Calculated properties

r2SCAN+rVV10 predicts that a free-standing (010) film of 6 cation layers cut from monoclinic (P21/c) ZrO2 (with 1 × (3 O replaced by 2 N) on each face per 27 Å² cell) (remark: not checked against measurements) has a longitudinal surface stress along the 5.13 Å edge of the surface cell (negative if compressive) of -0.73 N/m, a τ⊥ (surface stress normal to the 5.13 Å cell edge, tension positive) of 1.61 N/m and an absolute off-diagonal component of the surface stress tensor, with one axis along the 5.13 Å cell edge of 1.18 N/m.